[TASK] monoclinic Hg2Sn2BiAs3 (space group C2): calculated bandgap energy = 0.00 eV